formula  space group  theory  result
Cs12Pb11ZnBr24Cl12  P1  HSEsol  volumetric mass density 4.82 g/cc; decomposition energy (negative if stable) 21 meV/atom
Rb2MnF6  P63mc  r2SCAN+U  elastic shear modulus 13 GPa; Young's modulus of elasticity 32 GPa
CdCsP  #129  DFT-r2SCAN  magnetic moment 0.00 μ_B/atom
Tl2HgSnSe4  I-42m  DFT-HSE06  hole Fermi surface complexity factor (HSE06) 1.3; smallest principal hole effective mass (HSE06) 0.45 m₀; largest principal hole effective mass (HSE06) 1.77 m₀; HSE06 minimum direct VB1–VB2 splitting near the VBM 0.73 eV; assured hole Fermi surface complexity factor (HSE06) 1.3; assured m*<sub>DOS</sub>,h (HSE06) 0.70 m₀